First-principles data

Calculations on La2Th (space group Immm, #71) with r²SCAN+rVV10 yield a K_0 of 31 GPa.
Calculations on ThCo3 (space group P21/m, #11) with r²SCAN yield a K_0 of 109 GPa.
With r²SCAN+rVV10, we obtain for KBa4C12H8 (space group P3m1, #156) a K_0 of 72 GPa.
With r²SCAN, we obtain for Ta10C9 (space group C2/m, #12) a K_0 of 318 GPa.
With r²SCAN, we obtain for SrLa2Sb5Se4S8 (space group P1, #1) a K_0 of 30 GPa.
With r²SCAN+D4, we obtain for 1T-hafnium ditelluride (space group P-3m1, #164) a K_0 of 25 GPa.
With r²SCAN, we obtain for Hf2N (space group P-3m1) a K_0 of 189 GPa.
Calculations on LuNb4Se8 (space group P63/mmc, #194) with r²SCAN+rVV10 yield a K_0 of 69 GPa.
Calculations on CaMg3ZnO5 (space group R3m, #160) with r²SCAN+rVV10 yield a K_0 of 160 GPa.
With r²SCAN, we obtain for Nb5Ru3 (space group Im-3m, #229) a K_0 of 234 GPa.
With r²SCAN+rVV10, we obtain for Li3NbS4 (space group I-42m, #121) a K_0 of 33 GPa.
Calculations on Mg2Ti3Se8 (space group P213, #198) with r²SCAN yield a K_0 of 48 GPa.
With r²SCAN, we obtain for Zr2Ru3OsSi2 (space group Pn-3m, #224) a K_0 of 242 GPa.
Calculations on Ti5CuAl3 (space group P63/mcm, #193) with r²SCAN yield a K_0 of 118 GPa.
Calculations on Zn5Ga10Ge5As6P14 (space group P1, #1) with r²SCAN yield a K_0 of 81 GPa.
Calculations on Fe2Ga3 (space group P-3m1, #164) with r²SCAN yield a K_0 of 108 GPa.
Calculations on PdO2 (palladium dioxide) (space group P-3m1, #164) with r²SCAN+rVV10 yield a K_0 of 85 GPa.
With r²SCAN, we obtain for Cd3SiO5 (tricadmium silicate) (space group P42/mcm, #132) a K_0 of 137 GPa.
Calculations on AcAs (space group Fm-3m, #225) with r²SCAN+rVV10 yield a K_0 of 66 GPa.
With r²SCAN, we obtain for LuIn3O6 (space group P-3) a K_0 of 173 GPa.
Calculations on KLi5Nb6O12 (space group P31m, #157) with r²SCAN yield a K_0 of 149 GPa.
Calculations on Mn2Fe2Rh5Hg3 (space group P4/mmm, #123) with r²SCAN yield a K_0 of 141 GPa.
With r²SCAN, we obtain for Si5As6O25 (space group P-1) a K_0 of 76 GPa.
Calculations on Ce6SiO12 (space group R-3, #148) with r²SCAN yield a K_0 of 159 GPa.